{"formula": "triclinic Ga6Al2P7Sb", "sg": "No. 1", "case": "indium-on-aluminum substitution (next to 2 P and 2 Sb), 1 out of 4", "xc": "PET-OMat-S (machine-learned potential)", "ΔE_sub [eV]": 0.79}
{"formula": "CuSiO3", "sg": "Pmma", "case": "B substituting for Cu, 1 in 8", "xc": "r2SCAN+D3(BJ)", "remark": "not the ground state", "ΔE_sub [eV]": 0.21}
{"formula": "monoclinic Ti4Zr2C5", "sg": "No. 12", "case": "sodium-on-zirconium substitution, 1 out of 6", "xc": "optB88-vdW", "remark": "doubtful: it includes the strain energy of another functional's geometry", "ΔE_sub [eV]": 3.82}
{"formula": "tetragonal Sc4Ge2N", "sg": "No. 139", "case": "sulfur-on-nitrogen substitution, 1 out of 5", "xc": "DFT-HSE06", "ΔE_sub [eV]": 2.32}
{"formula": "tetragonal TaW3", "sg": "No. 123", "case": "zirconium-on-tantalum substitution, 1 out of 8", "xc": "MACE-MPA-0 (machine-learned potential)", "ΔE_sub [eV]": 0.78}
{"formula": "tetragonal NbCo3Al2", "sg": "No. 123", "case": "gallium-on-aluminum substitution, 1 out of 8", "xc": "DFT-r2SCAN", "ΔE_sub [eV]": 0.64}
{"formula": "orthorhombic Hf3Zr6N", "sg": "No. 36", "case": "fluorine-on-nitrogen substitution, 1 out of 4", "xc": "DFT-HSE06", "remark": "doubtful: it includes the strain energy of another functional's geometry", "ΔE_sub [eV]": 0.13}
{"formula": "trigonal Zr2Pt2Se7Te", "sg": "No. 156", "case": "scandium-on-zirconium substitution (site 1 of 2), 1 out of 6", "xc": "rev-vdW-DF2", "ΔE_sub [eV]": -0.34}
{"formula": "triclinic Hf3ZrSe5Te3", "sg": "No. 1", "case": "titanium-on-hafnium substitution (next to 4 Se and 2 Te), 1 out of 6", "xc": "DFT-r2SCAN", "remark": "doubtful: it includes the strain energy of another functional's geometry", "ΔE_sub [eV]": 0.81}
{"formula": "monoclinic RbH3O2", "sg": "No. 9", "case": "selenium-on-oxygen substitution (3-fold site), 1 out of 12", "xc": "DFT-HSE06", "ΔE_sub [eV]": 1.88}
{"formula": "orthorhombic Hg5O4Br2", "sg": "No. 72", "case": "zinc-on-mercury substitution (site 1 of 3), 1 out of 20", "xc": "DFT-PBEsol", "ΔE_sub [eV]": -1.88}
{"formula": "Fe2AlB2 MAB phase", "case": "nickel-on-iron substitution, 1 out of 10", "xc": "optB88-vdW", "remark": "doubtful: it includes the strain energy of another functional's geometry", "ΔE_sub [eV]": 0.46}
{"formula": "4H(b)-TaSe2", "case": "iron-on-tantalum substitution (site 2 of 2), 1 out of 12", "xc": "rVV10", "ΔE_sub [eV]": 1.42}
{"formula": "monoclinic Pd4Ni4Ge5Si3", "sg": "No. 6", "case": "copper-on-nickel substitution (next to 5 Ge, 3 Ni, 1 Pd and 1 Si), 1 out of 8", "xc": "DFT-HSE06", "ΔE_sub [eV]": 1.18}
{"formula": "tetragonal V2Te", "sg": "No. 129", "case": "selenium-on-tellurium substitution, 1 out of 8", "xc": "vdW-DF2", "ΔE_sub [eV]": -0.94}
{"formula": "palmierite-type Ba3Nb2O8", "sg": "R-3m", "case": "Bi substituting for Nb, 1 in 4", "xc": "optPBE-vdW", "ΔE_sub [eV]": 7.96}
{"formula": "MnCo2Ge", "sg": "Fm-3m", "case": "Al substituting for Mn, 1 in 8", "xc": "DFT-r2SCAN", "ΔE_sub [eV]": 0.09}
{"formula": "tetragonal Fe2PtNiN", "sg": "No. 123", "case": "ruthenium-on-iron substitution, 1 out of 12", "xc": "BEEF-vdW", "remark": "doubtful: it includes the strain energy of another functional's geometry", "ΔE_sub [eV]": 1.15}
{"formula": "wurtzite-stannite MgCu2SiSe4", "case": "antimony-on-selenium substitution (site 1 of 3), 1 out of 16", "xc": "MACE-MPA-0 (machine-learned potential)", "ΔE_sub [eV]": 1.59}
{"formula": "Cu2ZnGeTe4", "sg": "I-4", "case": "Na substituting for Cu (site 2 of 2), 1 in 8", "xc": "r2SCAN+SOC", "remark": "doubtful: it includes the strain energy of another functional's geometry", "ΔE_sub [eV]": -0.89}
{"formula": "tetragonal YScInAl", "sg": "No. 99", "case": "mercury-on-indium substitution, 1 out of 8", "xc": "r2SCAN+SOC", "remark": "doubtful: it includes the strain energy of another functional's geometry", "ΔE_sub [eV]": -0.14}
{"formula": "rhombohedral SrAuAg2", "sg": "No. 160", "case": "palladium-on-silver substitution (10-fold site), 1 out of 16", "xc": "PET-OMat-S (machine-learned potential)", "ΔE_sub [eV]": -0.40}
{"formula": "AlB2-type HfB2", "case": "iridium-on-hafnium substitution, 1 out of 8", "xc": "SCAN", "remark": "doubtful: it includes the strain energy of another functional's geometry", "ΔE_sub [eV]": 5.19}
{"formula": "alpha-Sn", "sg": "No. 227", "case": "substitutional molybdenum impurity, 1 out of 32", "xc": "MS0", "remark": "doubtful: it includes the strain energy of another functional's geometry", "ΔE_sub [eV]": 3.33}